At the r2SCAN+U level, V2Si2O7 [P-1] (calculated at 600 K) shows a 50% quantile of the κL-weighted phonon frequency distribution of 89 cm-1 and a 90% quantile of the κL-weighted phonon frequency distribution of 462 cm-1.
At the r²SCAN level, Zn2GeSiN4 [P21] (calculated at 600 K) shows a 50% quantile of the κL-weighted phonon frequency distribution of 71 cm-1 and a 90% quantile of the κL-weighted phonon frequency distribution of 126 cm-1.
According to r²SCAN, soluble anhydrite (CaSO4) [P6222] (calculated at 600 K) has a 50% quantile of the κL-weighted phonon frequency distribution of 61 cm-1 and a 90% quantile of the κL-weighted phonon frequency distribution of 193 cm-1.
At the r2SCAN+rVV10 level, Ba2SnTe2S2 [P21/m] (calculated at 300 K) shows a 50% quantile of the κL-weighted phonon frequency distribution of 27 cm-1 and a 90% quantile of the κL-weighted phonon frequency distribution of 91 cm-1.